In(Ag) in Mg13Ag2 (P-1, No. 2) (1 in 6) was studied in PBEsol+D3(BJ), where its density of states within about 0.4 eV of the Fermi level equals 0.368 states/eV per atom.